## HfZrO4 (Cmmm), Be on Zr's site
hybrid DFT (HSE06) results
nearest-neighbour distance d_NN of Be (neighbour: O), charge +3: 1.56 Å
off-center distance of the Be dopant, charge state +3: 1.34 Å
nearest-neighbour distance d_NN of Be (neighbour: O), charge +2: 1.60 Å
off-center distance of the Be dopant, charge state +2: 0.93 Å
nearest-neighbour distance d_NN of Be (neighbour: O), charge -2: 1.58 Å
off-center distance of the Be dopant, charge state -2: 1.08 Å